First-principles data

surface reaction Ir(CH2CHCH2)(CO)3(ads) + O(ads) → Ir(CH2CHCH)(CO)3(ads) + OH(ads) on Ir(111) bearing 7.4 preadsorbed O per nm², A = 1.61 nm² / r²SCAN+rVV10//rev-vdW-DF2 (remark: the same calculation in rev-vdW-DF2 missed its lab check on clean surfaces' barriers; the barrier may be far too high, as the path may not begin at the reactant's lowest pose; the clean surface was searched harder than the layer; the clean surface's cell may differ in width; it binds differently on the clean surface) / transition-state destabilisation relative to the clean surface, both energies referenced to the gas (positive = less stable) 2.36 eV
α-alumina, C substituting for Al (C_{Al}), -1 charge state, 1 × 10²⁰ defects per cm³, at 300 K within the relaxation time approximation, excluding scattering by free carriers / HSE06 (partly with r²SCAN force constants) + T-matrix and Boltzmann transport (remark: the same calculation in r2SCAN missed its lab check on dopants that give free carriers; the defect's scattering is probably a little low) / phonon frequency f_50 at 50% of the accumulated κph 3.9 THz / MFP below which phonons contribute 50% of the lattice thermal conductivity 59 nm
pristine W(110), surface W atom (bonded to 10 W, and to Cl and W of the adsorbate; 0.1 Å above the adsorbate-free surface's top heavy atom) beside reacted WOCl4 (split into ClOW (on W) and 3 × Cl (on W)), surface coverage 0.88 nm⁻² / r²SCAN ΔSCF on r²SCAN+rVV10 geometries (remark: its lab check passed, but had no case like this; other products may be lower) / W 4f7/2 core-level binding energy relative to EF (calibrated against one experimental peak) 31.42 eV / EB(W 4f7/2) − EB(substrate W 4f7/2) 0.03 eV / W 4f7/2 CLS in the initial-state approximation, relative to the substrate peak 0.17 eV / final-state contribution to the W 4f7/2 core-level shift relative to the substrate peak -0.14 eV
F-43m AlSb host with zinc incorporated at 3.12% of the aluminum lattice positions (5.4×10²⁰ cm⁻³), ordered neutral dopants, r2SCAN+rVV10 lattice parameters of the pristine host, spin-orbit coupling neglected / TASK on r²SCAN geometries (remark: the same calculation in HSE06 missed its lab check) / hole optical mass from rigid-band filling of the pure host to the same carrier concentration 0.409 m_0 / unscreened plasma energy of the undoped host in the rigid-band approximation at the same hole concentration 1.34 eV
surface reaction CH3CH2OH* → CH3CH2O* + H* over Ru(0001) at a Me-amd coverage of 3.1 per nm², 1.59 nm² cell, Me-amd: N,N'-dimethylacetamidinate / rev-vdW-DF2 (remark: not checked against measurements) / reaction energy at infinite separation of the adsorbed species -0.21 eV
the reaction AlH(CH3)2* → Al(CH3)2* + H* on Al/Sc-terminated Al3Sc(111) precovered with 5.2 I per nm², 1.16 nm² cell / harmonic transition-state theory on RPBE//rev-vdW-DF2 (remark: an adsorbed state may be short-lived) / log10 of the forward rate constant in s⁻¹ at 200 °C 11.4 / log10 of the forward rate constant in s⁻¹ at 300 °C 11.6 / log10 of the forward rate constant in s⁻¹ at 400 °C 11.8
baddeleyite (zirconia), N substituting for O paired with Ga substituting for Zr (N_{O}–Ga_{Zr}), charge +1, spin 1/2, on the O site with 3 Zr at a mean 2.09 Å, about C1 symmetry, nucleus: Ga with 4 O at 1.85 to 2.17 Å and 1 N at 1.93 Å, part of the defect, 1.93 Å from the atom with the most spin / HSE06 hybrid DFT (remark: this charge is never the stable one; the isotropic part lacks core polarization) / Fermi contact term for ⁶⁹Ga -114 MHz / Ga-69 dipolar hyperfine constant A_dip (A∥ = A_iso + 2A_dip) 2.33 MHz
amorphous In-Ga-Zn oxide (In:Ga:Zn = 2:3:1), O atom (bonded to 1 In and 2 Ga; 3.37 Å from the defect) at interstitial H (charge -1; as H on metal; nearest metals Ga at 1.9 Å, In at 1.9 Å, Ga at 3.0 Å, Ga at 3.2 Å and Ga at 3.3 Å) / LAK on r²SCAN geometries (remark: such values missed their lab check; a learned potential made the glass; usually not the lowest form at this charge) / ¹⁷O C_Q 5.03 MHz
zinc-blende gallium arsenide (F-43m), F interstitial (F_{i}), N_defect = 1e20 cm^-3, charge state +1, free-carrier scattering omitted / r²SCAN + T-matrix and Boltzmann transport (remark: this method missed its lab check on dopants that give free carriers; the defect's scattering is probably a little low; rough, as an atom is too loosely held to be harmonic; its structure depends on the supercell's size) / suppression of the phonon thermal conductivity at 300 K 44 % / thermal resistivity increment ΔW (300 K) 18 m K/kW
the gas-phase silylation SnCl2 + SiH2Cl2 → Sn(SiHCl2)Cl + HCl / ωB97X-D3(BJ) / length of the first reactant's tin–chlorine bond undergoing reaction 2.35 Å / Sn–Cl Mayer bond order in the first reactant (reacting bond) 1.01 / Hirshfeld charge of Sn in the first reactant 0.49 e / internuclear distance of the reacting H–Si bond in the second reactant 1.47 Å / MBO(H–Si) for the reacting bond in the second reactant 0.94
bare monoclinic-phase HfO2 (001) substrate, surface Hf atom (bonded to 6 O; 0.9 Å below the adsorbate-free surface's top heavy atom) beside reacted SiHMe3 (split into C3H9Si (on Hf and O) and H (on Hf)), surface coverage 0.95 nm⁻² / r²SCAN+rVV10 (remark: the surface is metastable, as it has a lower form; other products may be lower) / length of the shortest hafnium–oxygen bond 2.04 Å / length of the longest hafnium–oxygen bond 2.28 Å
alpha-quartz silica (P3221), Au substituting for Si (Au_{Si}), lowest formation energy configuration for each q / HSE06 hybrid DFT (remark: not checked against measurements) / donor level (0/+1) above Ev 0.75 eV
wurtzite ZnO with 8.33% Li and 8.33% Y on the cation sublattice, zero stress, one Zn40Li4Y4O48 SQS supercell, coherent switching path through the planar layered-hexagonal structure / DFT-LDA (remark: not checked against measurements) / transition-state energy for polarization switching, relative to the initial polar state 72.5 meV per formula unit / energy of the polarization-reversed state with respect to the starting state, for a fixed dopant arrangement -4.5 meV per formula unit / ½ΔP on switching, c-axis component 77.2 μC/cm2
initially bare Cu2O(111), after adsorbing 4.8 HBr per nm², 1.24 nm² cell / r²SCAN+rVV10 (remark: a rebuilt layer, which a real surface needn't reach) / HOMO level of the slab's upper half relative to vacuum -5.84 eV / E_CBM − E_vac for the slab's top half -4.81 eV
Si44O66 model of amorphous SiOₓ with x = 1.5, reaction Si-O + HCl → Si-Cl + H-O of one molecule with one Si-O bond, with the molecule sitting beside a single 1.63 Å bond picked because its product lies low, unreacted, with 4 O on the attacked Si and 2 Si on the leaving O at 153° to the bond / r²SCAN+rVV10 (remark: the glass is a bond-switching model) / attacked-Si Bader charge 3.27 e / q_Bader(leaving O) -1.64 e / net atomic charge of the molecule's Cl from Bader analysis -0.40 e / partial charge (Bader) on the transferred H 0.40 e
Ta at the Σ11 (332)[1-10] symmetric tilt grain boundary in fcc Cu, substituting for Cu 1.1 Å from the boundary plane, one solute atom per 1.20 nm² / r2SCAN meta-GGA (remark: this method missed its lab check) / E_seg relative to a substitutional site in bulk Cu (negative if bound) -0.24 eV
H in place of one Zr atom 1.1 Å below the Si-terminated ZrSi2(021) surface, axes c < a < b, H sits at the side of the vacancy, whose formation is included / rev-vdW-DF2 (remark: this method missed its lab check on pure metals; metastable, as the impurity lies lower away from the site) / E_sub(H_Zr), references ½ H2 gas and solid Zr 3.94 eV / segregation energy relative to the equivalent site 4.6 Å below the surface (negative if this site is favored) -0.53 eV
zinc blende Zn0.67Mg0.33O with In on 12.5% of the cation sites and compensating vacancies on 6.25% of the cation sites, stress-free, one quasi-random Zn23Mg16In6O48 cell / GGA-PBEsol (remark: not checked against measurements) / lattice parameter a 4.582 Å
α-AlF3(01-12) at its sixfold site, reaction Al(Me2amd)3* → Al vacancy + Al(Me2amd)3(g) (Me2amd = N,N'-dimethylacetamidinate) at a top Al atom (originally bonded to 6 F), 1.92 nm² cell / rev-vdW-DF2//r²SCAN+rVV10 (remark: not checked against measurements; a state may be metastable) / E_des of the etch product 3.69 eV
wurtzite ZnO:Ce with 4.17% cation-site substitution and 4.17% of cation sites vacant for charge compensation, unstressed single-domain crystal, disorder represented by a single Zn44Ce2O48 quasirandom cell / r2SCAN meta-GGA (remark: not checked against measurements) / elastic stiffness coefficient c11 (Voigt notation) 191 GPa / elastic stiffness coefficient c12 (Voigt notation) 113 GPa / elastic stiffness coefficient c13 (Voigt notation) 102 GPa / elastic stiffness coefficient c33 (Voigt notation) 211 GPa / elastic stiffness coefficient c44 (Voigt notation) 37 GPa
surface reaction HCN* → CH* + N* over Si-terminated NbSi2(10-12) with a preadsorbed N density of 2.0 per nm², A = 1.53 nm² / r²SCAN+rVV10//rev-vdW-DF2 (remark: the same calculation in rev-vdW-DF2 missed its lab check on clean surfaces' barriers; the surface itself rearranges; the search may have missed a lower arrangement of the layer; any barrier to entering the layer is left out) / ETS relative to the gas-phase reactant -1.17 eV
wurtzite aluminum nitride, W substituting for Al (W_{Al}), charge +2, spin 1/2, about Cs symmetry, nucleus: W with 4 N at 1.90 to 1.96 Å, part of the defect and with the most spin / r²SCAN on HSE06 geometries (remark: transition-metal guests' couplings missed their lab check; the orbital term is left out, and may be large; the isotropic part lacks core polarization; in a test radical the isotropic part was over 25% off the all-electron value) / b(¹⁸³W) (hyperfine tensor with A∥ = a + 2b) 23.4 MHz
NH2/NH-terminated β-Si3N4(10-10) with 4.5 NH2 nm⁻² and 4.5 NH nm⁻², surface N atom (bonded to 2 H and Si, and to Al of the adsorbate; donating 2 H bonds to N; 0.1 Å above the adsorbate-free surface's top heavy atom) beside intact adsorbed AlMe2Cl, surface coverage 0.76 nm⁻² / r²SCAN ΔSCF on r²SCAN+rVV10 geometries (remark: its lab check passed, but had no case like this) / N 1s binding energy (referenced to the vacuum level of the adsorbate-free surface, calibrated to one measured line) 403.05 eV / EB(N 1s) − EB(substrate N 1s) 1.70 eV / N 1s CLS in the initial-state approximation, relative to the substrate peak 1.05 eV / final-state contribution to the N 1s core-level shift relative to the substrate peak 0.65 eV
aqueous reaction of water with the SiO2 model cluster Si(OSiH3)(OH)2-OH that breaks the Si–O bond, in neat water with 3 additional explicit waters, associative route / B3LYP-D4/C-PCM (remark: this method missed its lab check) / rise in G at 25 °C evaluated between the same two points as the ωB97M-V barrier 89.5 kJ mol⁻¹